{"compound": "Ti2VSi3", "space_group": "Amm2", "method": "optB86b-vdW", "calculated energy band gap [eV]": 0.00}
{"compound": "BaNiSnGe2", "space_group": "I4mm, #107", "method": "DFT-HSE06", "calculated energy band gap [eV]": 0.00}
{"compound": "ordered Cd0.4Hg0.4Zn0.2S", "space_group": "R3m, #160", "system": "biaxial ε∥ = -0.75%, (0001) plane", "method": "DFT-r2SCAN", "calculated energy band gap [eV]": 0.58}
{"compound": "ordered Zn0.75Cd0.25At2", "space_group": "P-3m1, #164", "method": "rVV10", "calculated energy band gap [eV]": 0.87}